Computed values

Formula, Space group, System, Functional, Remark, Result
HfSnS2Te2, -, ultrathin sheet, PBE, -, density of states within about 0.2 eV of the Fermi level 0.249 states/eV per atom
Pt3Pd3GeSi2, P-62m, +1.2% biaxial strain in the (0001) plane, r2SCAN, -, "density of states within about 0.2 eV of the Fermi level 0.179 states/eV per atom; energy relative to the unstrained cell 2.893 meV/atom; mean in-plane stress, positive in tension 2.397 GPa"
YMnCo, Imma, ε_biax = +2% in the (001) plane, vdW-DF-C09, -, density of states within about 0.2 eV of the Fermi level 1.007 states/eV per atom; spin polarisation near the Fermi level -4.71 %; largest spin moment on one atom 2.205 μB
ScRuP, P-62m, -, PBEsol, doubtful, density of states within about 0.2 eV of the Fermi level 0.321 states/eV per atom